First-principles data

We ran rev-vdW-DF2 on the band of the Si-O stretch of OH bonded to Si (the lower in wavenumber of 2 such; one mode per cell) at the reacting site after the step Mg-O-H* + Hf(NMe2)4 → Mg-O-Hf(NMe2)3* + HNMe2 (earlier: MgCp2 binds at O-H and loses Cp as CpH, then H2O replaces the grafted group's Cp with OH, releasing CpH) on α-cristobalite SiO₂(101) with a single-silanol density of 4.9 nm⁻² (1.6 nm² cell) (remark: the product may have lower forms) and found that its mean length of the bonds involved in the stretch is 1.643 Å.